First-principles data

- rhombohedral Sn₄Pd₂Sb (R3̄m): LAK density of states within about 0.4 eV of the Fermi level 0.418 states/eV per atom
- tetragonal SnIn₃Zn₄Ba₂ (P4̄m2): HSE12 density of states within about 0.4 eV of the Fermi level 0.329 states/eV per atom
- monoclinic ZnY₆Se₅ (C2/m), (010) face, 6.1 Å thick film: DFT (LDA) density of states within about 0.2 eV of the Fermi level 0.580 states/eV per atom
- Fr2AgBiCl6 (Fm-3m), Mg substituting for Bi, 1 in 4: DFT (PBEsol) (remark: doubtful: a reported test of magnetic order or of stability may not show what is said of it) substitution energy -1.71 eV
- NbIr3 (Pm-3m), Rh substituting for Ir, 1 in 24: DFT (r2SCAN) lattice constant a 3.903 Å, mean distance from the doped site to its 12 nearest neighbours 2.758 Å, change in volume per atom -0.105 %
- SrMgZn2Ge2 (P-3m1): DFT (PBEsol) lattice constant a 4.285 Å, lattice constant c 7.611 Å
- tetragonal AuCuCs₂Cl₂Br₄ (I4/mmm), (100) face, 7.5 Å thick film: DFT (PBEsol) ionization energy 6.12 eV
- monoclinic In₄TlI₅ (C2/m): hybrid DFT (HSE06) theoretical widest gap near the Fermi level 1.885 eV, theoretical gap between filled and empty levels 1.885 eV
- Sr3In2P4 (Pnnm), (001) surface, 6.4 Å film: TASK ionization energy 3.69 eV
- tetragonal MnTa₄ (I4/m), (110) face, 5.1 Å thick film: DFT (r2SCAN) density of states within about 0.2 eV of the Fermi level 1.069 states/eV per atom
- MgAl2GeO6 (C2/c), Ag substituting for Mg, 1 in 4: DFT (PBEsol) net spin moment of the cell 1 μB, largest spin moment on one atom 0.398 μB
- orthorhombic Al₂B₃As₃Sb₂ (Imm2), (010) face, 3.7 Å thick film: hybrid DFT (HSE06) (remark: doubtful: it includes the strain energy of another functional's geometry) surface energy 0.68 J/m²
- orthorhombic AuKSe (Cmcm): hybrid DFT (HSE06) theoretical smallest direct gap 2.973 eV
- D019 WCo3 (P63/mmc): DFT (PBEsol) lattice constant a 5.046 Å, lattice constant c 4.044 Å; vs measured: a = 5.11, c = 4.1 Å (D019, Ni3Sn type)
- tetragonal ZnRh₄Ge₂ (P4/mmm), neutral interstitial N, 28-atom simulation cell: HSEsol density of states within about 0.4 eV of the Fermi level 0.214 states/eV per atom
- SrRuOsO6 (P312), N substituting for O, 16.7% N: hybrid DFT (HSE06) (remark: doubtful) theoretical widest gap near the Fermi level 1.083 eV, theoretical gap between filled and empty levels 1.083 eV
- cubic Co₂MnGe (Fm3̄m), substitutional Pd on the Ge site, 1 out of 8: r2SCAN-L density of states within about 0.4 eV of the Fermi level 0.511 states/eV per atom, spin polarisation near the Fermi level 39.89 %, net spin moment of the cell 37.84 μB, largest spin moment on one atom 3.111 μB
- orthorhombic CoMo₅Ta₆ (Immm): mTASK theoretical band gap 0.00 eV
- orthorhombic Sn₃GeS₄Se₄ (P222): MN15-L electron effective mass 0.56 electron masses
- orthorhombic Sc₃Ge₄ (Cmcm), neutral Sc vacancy defect (7-fold site), 42-atom simulation cell: r2SCAN+rVV10 density of states within about 0.4 eV of the Fermi level 0.398 states/eV per atom
- half-Heusler TaCoSn (F-43m), P substituting for Sn, 1 in 8: optPBE-vdW substitution energy -0.09 eV
- tetragonal ZrCo₂Si₂ (I4/mmm), substitutional Ag on the Zr site, 1 out of 5: BEEF-vdW substitution energy 3.65 eV
- monoclinic Ir₃ZrMg₂ (P2/m), substitutional Hf on the Zr site, 1 out of 8: SCAN+rVV10 (remark: doubtful: it includes the strain energy of another functional's geometry) substitution energy -0.34 eV
- Ta6WCo5 (Immm): EAM (force field) (remark: not the ground state) highest zone-centre vibration of the computed cell 234.2 cm⁻¹
- Mg2CdSe3 (Cc), I substituting for Se (site 2 of 3), 1 in 18: WC (remark: doubtful: it includes the strain energy of another functional's geometry) substitution energy 1.62 eV
- Ba4Mg3 (Cmmm), Pb substituting for Mg, 1 in 12: PET-OMAD-S (machine-learned potential) substitution energy -0.97 eV
- hexagonal ZnCuBa₂ (P6₃/mmc): DFT (r2SCAN) density of states within about 0.4 eV of the Fermi level 0.825 states/eV per atom
- Ga5AlN3Sb3 (Cm): rev-vdW-DF2 (remark: doubtful: it includes the strain energy of another functional's geometry) formation energy -0.11 eV per atom
- tetragonal In₆Ni (P4/mmm), substitutional Al on the In site (site 3 of 3), 1 out of 24: hybrid DFT (HSE06) (remark: doubtful: the cells may differ in a second way, such as a distortion that only some of them made, so their differences needn't come from the stated change) substitution energy 0.05 eV
- Ti2ZnAl (P4/mmm), neutral C interstitial, 32-atom cell, from the pure elements: r2SCAN+D3(BJ) formation energy -0.81 eV
- C15 Ir₂Sc (Fd3̄m), neutral Ir vacancy defect, 24-atom cell, Ir-rich growth conditions: SevenNet-0 (machine-learned potential) formation energy 1.51 eV
- scheelite-type WBaO₄ (I4₁/a), substitutional Zr on the Ba site, 1 out of 4: DFT (PBEsol) mean distance from the doped site to its 8 nearest neighbours 2.229 Å, change in volume per atom -18.11 %